Crystal	Space group	System	Theory	Remark	Result
monoclinic Ag<sub>3</sub>Sc<sub>3</sub>HfS<sub>8</sub>	C2/m, No. 12	-	DFT (r2SCAN)	-	ΔH<sub>f</sub> -1.48 eV atom⁻¹
orthorhombic CaMg<sub>2</sub>ZnF<sub>8</sub>	Cmmm, No. 65	at a temperature of 600 K	DFT (r2SCAN)	-	phonon thermal conductivity in the a direction inside one 100 nm grain 3.1 W/(m·K); lattice thermal conductivity along the b axis within a single 100 nm grain 2.3 W/(m·K); lattice thermal conductivity along the c axis within a single 100 nm grain 3.6 W/(m·K)
monoclinic ordered BaI<sub>1.5</sub>Br<sub>0.5</sub>	C2/m, No. 12	at a temperature of 300 K	r2SCAN+rVV10	-	cubic anharmonicity of the forces at classical thermal amplitudes as a percentage of the harmonic term 27; four-phonon share of heat-carrying phonon scattering in per cent 11; percentage of κ<sub>lat</sub> carried by phonon coherences 12
wurtzite CdSe	P6<sub>3</sub>mc, No. 186	CB electrons	PBEsol on HSE06 bands + spin-orbit coupling	-	DOS effective mass including valley degeneracy at room temperature 0.12 m0; band-edge effective density of states at room temperature 0.098 ×10¹⁹ per cm³; modelled thermopower at room temperature for a carrier density of 1 × 10¹⁸ cm⁻³ -200 μV/K; modeled maximum power factor at room temperature 6.8 μW/(cm K²); ε<sub>inf</sub> 6.30; static dielectric constant ε<sub>0</sub> 9.7
triclinic MgCrV(PO<sub>4</sub>)<sub>2</sub>F<sub>2</sub>	P-1, No. 2	at a temperature of 600 K	r2SCAN+U	-	cubic anharmonicity of the forces at classical thermal amplitudes as a percentage of the harmonic term 19; four-phonon share of heat-carrying phonon scattering in per cent 27; percentage of κ<sub>lat</sub> carried by phonon coherences 19
hexagonal ScHBrCl	P6<sub>3</sub>mc, No. 186	at a temperature of 300 K	r2SCAN+rVV10	-	phonon thermal conductivity in the a direction inside one 100 nm grain 9.8 W/(m·K); lattice thermal conductivity along the b axis within a single 100 nm grain 9.8 W/(m·K); lattice thermal conductivity along the c axis within a single 100 nm grain 0.75 W/(m·K)
monoclinic ZnMnGa<sub>4</sub>S<sub>8</sub>	C2, No. 5	-	r2SCAN and HSE06	signs depend on the cell's orientation	d<sub>34</sub> -2.5 pC/N; d<sub>36</sub> 0.2 pC/N
hexagonal Cs<sub>2</sub>SnGe<sub>3</sub>O<sub>9</sub>	P6<sub>3</sub>/m, No. 176	at a temperature of 300 K	DFT (r2SCAN)	-	median mean free path Λ of thermal energy carriers 24 nm; median group velocity v<sub>g</sub> of the heat carriers 2.4 km s⁻¹; median lifetime of heat-carrying phonons 9.1 ps